Simulation summary

| Compound | Space group | Case | Functional | Remark | Surface formation energy [J/m²] |
|---|---|---|---|---|---|
| ordered GaSe0.5S0.5(1 1 -2) slab | C2/c, No. 15 | - | r2SCAN meta-GGA | perhaps lowered by a distortion | 0.10 |
| La2RuPtAl2 | Pmc21 | (021) surface | r2SCAN meta-GGA | - | 1.10 |
| AgGe7In7O28S(0 1 -2) slab | P1, No. 1 | - | r2SCAN meta-GGA | - | 0.89 |
| NScZr2(0001) slab | R3m, No. 160 | - | r2SCAN meta-GGA | - | 1.72 |
| OsPdRe3Ti5(1 0 -2) slab | Pm, No. 6 | - | r2SCAN meta-GGA | - | 2.89 |
| Al5As3S3 | P21 | (101) surface | r2SCAN+rVV10 | - | 0.76 |
| Al2Fe2Ge(1 0 0) slab | C2/m, No. 12 | - | r2SCAN meta-GGA | - | 1.51 |
| Co3Fe2Pd5(1 0 3) slab | P4/mmm, No. 123 | - | r2SCAN meta-GGA | - | 2.04 |
| Sn7Ge24TcTe32 | R3m | (0001) surface | r2SCAN+rVV10 | may be polar | 0.38 |
| AsRh2(1 1 0) slab | Fm-3m, No. 225 | - | r2SCAN meta-GGA | - | 1.63 |
| BiLi2LuTe4(1 0 -2) slab | P2/m, No. 10 | - | r2SCAN+rVV10 | - | 0.46 |
| WO3 | P21/c | (110) surface | r2SCAN meta-GGA | perhaps lowered by a distortion | 0.60 |
| Mo2N6Nb3Sc(12-30) slab | P-6, No. 174 | - | r2SCAN meta-GGA | - | 2.79 |
| MnPaRu2(10-14) slab | R-3m, No. 166 | - | r2SCAN meta-GGA | - | 1.70 |
| O6S4Zr5(1 0 1) slab | I4/mmm, No. 139 | - | r2SCAN meta-GGA | - | 1.08 |
| ordered In0.5Ga0.5I2(1 0 1) slab | Pnna, No. 52 | - | r2SCAN+rVV10 | - | 0.13 |
| BH2O5V(1 1 0) slab | P-1, No. 2 | - | r2SCAN+U+rVV10 | perhaps lowered by a distortion | 0.36 |
| As3Mn3V2(10-10) slab | P6_3/mcm, No. 193 | - | r2SCAN+rVV10 | - | 1.00 |
| Rb3S12Sc8(1 3 -3) slab | C2/m, No. 12 | - | r2SCAN+rVV10 | - | 0.58 |
| Cu2SnS3 | Cc | (110) surface | r2SCAN meta-GGA | - | 0.41 |
| KTaTe2(0001) slab | P6_3/mmc, No. 194 | - | r2SCAN+rVV10 | - | 0.56 |
| As8Ca3Fe8La(1 0 -1) slab | C2/m, No. 12 | - | r2SCAN meta-GGA | - | 0.83 |
| Al3F5H4(1 1 0) slab | C2/c, No. 15 | - | r2SCAN meta-GGA | - | 0.83 |
| CaSnTe2(0001) slab | R-3m, No. 166 | - | r2SCAN+rVV10 | - | 0.41 |
| Nb3WB4 | Amm2 | (113) surface | r2SCAN meta-GGA | - | 3.32 |
| tetragonal bismuth(III) oxybromide(0 0 1) slab | - | - | r2SCAN+rVV10 | - | 0.16 |
| SnSiO3 | P21/c | (10-1) surface | r2SCAN meta-GGA | - | 0.50 |
| Zn4PS2Cl | I-42m | (110) surface | r2SCAN meta-GGA | - | 0.51 |
| As4CdMgSn2(2 1 1) slab | I-4, No. 82 | - | r2SCAN+rVV10 | - | 0.80 |
| CoPW(0 1 2) slab | Pnma, No. 62 | no spin | r2SCAN+rVV10 | - | 2.70 |
| AlNiSc(0001) slab | P-62m, No. 189 | no spin | r2SCAN meta-GGA | - | 1.75 |
| B6CuGe(0 1 0) slab | Cmce, No. 64 | - | r2SCAN meta-GGA | may be polar | 1.64 |